Simulation summary

[PBEsol] In7AlSb8 (Pmm2), -4.5% uniaxial strain along [001]: uniaxial stress, positive in tension = -3.592 GPa
[GAM] Hg4ZnSeTe4 (R3m, #160), uniaxial strain ∥ [0001]: +1%: uniaxial stress, positive in tension = 0.451 GPa